Simulation summary

Calculations on the N_{Se}–V_{Se} center in 2H-WSe2 (2H structure, lattice parameters fixed at measured values, net charge -1) with r2SCAN (remark: such values missed their lab check, which had only other elements; the ground state's spin is unsure) yield an initial-state chemical shift of the tungsten 4f binding energy for one atom 1.6 Å from the centre of the defect, referenced to the perfect lattice of -0.28 eV, a selenium 3d initial-state core-level shift (CLS) in binding energy with respect to the pristine crystal, for the one atom with the lower value among 2 inequivalent types 2.7 Å from the center of the defect of -0.48 eV, an initial-state Se 3d core-level shift (CLS, binding-energy scale) from pristine bulk for one atom in the shell 2.7 Å from the defect center, higher in value of the shell's 2 site classes of -0.42 eV, an initial-state chemical shift of the tungsten 4f binding energy for one atom 2.7 Å from the centre of the defect, referenced to the perfect lattice of -0.38 eV, an initial-state chemical shift of the tungsten 4f binding energy for one atom 2.8 Å from the centre of the defect, referenced to the perfect lattice of -0.29 eV and an initial-state chemical shift of the selenium 3d binding energy for one atom 3.5 Å from the centre of the defect, referenced to the perfect lattice of -0.49 eV.
Calculations on the V_{S}–H_{i} center in 2H-WS2 (2H structure, lattice parameters fixed at measured values, net charge +1) with r2SCAN (remark: such values missed their lab check, which had only other elements) yield a ΔE_B(W 4f) relative to the perfect crystal (initial state, mean of 3 atoms 2.2 Å from the defect centre) of 0.67 eV, an initial-state chemical shift of the sulfur 2p binding energy for one atom 2.9 Å from the centre of the defect, referenced to the perfect lattice of 0.44 eV, a ΔE_B(S 2p) relative to the perfect crystal (initial state, mean of 6 atoms 3.1 Å from the defect centre) of 0.47 eV, a ΔE_B(S 2p) relative to the perfect crystal (initial state, mean of 3 atoms 3.8 Å from the defect centre) of 0.17 eV, a ΔE_B(W 4f) relative to the perfect crystal (initial state, mean of 2 atoms 3.8 Å from the defect centre) of 0.46 eV and a ΔE_B(S 2p) relative to the perfect crystal (initial state, mean of 5 atoms 4.2 Å from the defect centre) of 0.55 eV.